Within DFT (LDA), Al1 Bi2 Ga1 Sn1 in P4/nmm ((1,1) superlattice) is found to have a theoretical band gap of 0.0 eV.